At the r2SCAN+rVV10 level, Pb4CdSTe4 (space group R-3m) ([1-100] axis strained uniaxially by +1%) shows a strain energy per atom of 0.454 meV atom⁻¹ and a uniaxial stress (+ tensile, − compressive) of 0.470 GPa.
At the r2SCAN+rVV10 level, Cd5ZnSSe5 (space group R3) (-1% (0001) biaxial strain) shows a strain energy per atom of 1.533 meV atom⁻¹ and an average of the two in-plane principal stresses (tension taken as positive) of -0.924 GPa.
At the PET-OMat-S (machine-learned potential) level, AlNbO4 (space group I-4m2) (+2% (001) biaxial strain) shows a strain energy per atom of 8.654 meV atom⁻¹ and an average of the two in-plane principal stresses (tension taken as positive) of 5.374 GPa.
According to PBEsol, ordered Sc0.5Al0.5N (space group R3m) (-3% (11-20) biaxial strain) has a strain energy per atom of 21.99 meV atom⁻¹ and an average of the two in-plane principal stresses (tension taken as positive) of -9.169 GPa.
At the PBEsol level, stannite Cu2HgSiTe4 (space group I-42m) (+0.8% uniaxial strain along [100]) shows a strain energy per atom of 0.228 meV atom⁻¹ and a uniaxial stress (+ tensile, − compressive) of 0.328 GPa.
At the Stillinger-Weber (force field) level, Cd4SSeTe2 (space group P-42m) (sheared by +4.5% between the [001] and [100] axes) shows a strain energy per atom of 5.770 meV atom⁻¹ and a σ_shear of 1.371 GPa.
At the r2SCAN level, TiO2-II ([010] axis strained uniaxially by +1.2%) shows a strain energy per atom of 0.999 meV atom⁻¹ and a uniaxial stress (+ tensile, − compressive) of 2.596 GPa.
At the SOGGA level, Mg2Ge2PBi3 (space group C2) (sheared by +6.75% between the [001] and [010] axes) shows a strain energy per atom of -2.232 meV atom⁻¹ and a σ_shear of 0.437 GPa.
At the GAM level, stannite Cu2HgGeS4 (space group I-42m) (under biaxial strain of +1% in the (110) plane, other dimensions fixed) shows a strain energy per atom of 1.347 meV atom⁻¹ and an average of the two in-plane principal stresses (tension taken as positive) of 1.190 GPa.
According to PET-OMat-S (machine-learned potential), Nb3Pd2 (space group I4/mmm) (+3% (001) biaxial strain) has a strain energy per atom of 24.21 meV atom⁻¹ and an average of the two in-plane principal stresses (tension taken as positive) of 6.918 GPa.
At the PET-OMAD-S+D3(BJ) (machine-learned potential) level, HgBe4S5 (space group I-4m2) ([110] axis strained uniaxially by -3%) shows a strain energy per atom of 3.725 meV atom⁻¹ and a uniaxial stress (+ tensile, − compressive) of -2.481 GPa.
At the PET-MAD-S 1.6 (machine-learned potential) level, BaGeAs2O8 (space group C2/m) (-1% (001) biaxial strain) shows a strain energy per atom of 1.731 meV atom⁻¹ and an average of the two in-plane principal stresses (tension taken as positive) of -1.990 GPa.